PBEsol + transition-state theory with r2SCAN vibrations run on Ni3Si in Pm-3m, Si on Ni's site paired with one Ni vacancy (remark: the same calculation in r2SCAN missed its lab check on diffusion in compounds) finished: log10 of the defect diffusion coefficient in cm²/s at 300 °C = -11.6